First-principles data

Crystal & Case & Functional & Calculated smallest direct gap [eV] & experiment \\
\hline
B8 barium oxide & initial symmetry P63/mmc & HSE06 & 3.786 & BaO (NaCl type, Fm-3m): smallest direct gap 3.98 eV (single crystal, 2 K, direct gap at X point) \\